compound	symmetry	system	theory	static refractive index (HSE06, independent-particle approximation)	Δn(ω→0) (IPA on HSE06 bands)
GeO4Ti	Cmmm, No. 65	wavelength: 589	HSE06 with independent particles, at long wavelengths	2.13	0.147